α-cristobalite SiO₂(101) surface with 4.9 single silanol groups per nm², band of the bend of OH bonded to Si (the lower in wavenumber of 2 such; one mode per cell) at the reacting site after the step O-HfCl3* + NH3 → O-HfCl2(NH2)* + HCl (earlier: HfCl4 binds at O-H and loses Cl as HCl), cell covering 1.6 square nanometres by r2SCAN+rVV10 (remark: the product may have lower forms) → share of the named motion in the band 71 %